Computed values

4H-carborundum, ruthenium substitutional on silicon (Ru_Si), 4H polytype, charge +1, spin 1/2, on the hexagonal site of Si, about C1 symmetry, nucleus: Si with 4 C at 1.88 to 1.90 Å, 3.12 Å from the atom with the most spin / HSE06 (remark: sensitive to the k-mesh; the isotropic part lacks core polarization) / isotropic part of the ²⁹Si hyperfine tensor: -10.7 MHz / silicon-29 dipolar hyperfine coupling constant (A∥ − A_iso)/2: -3.85 MHz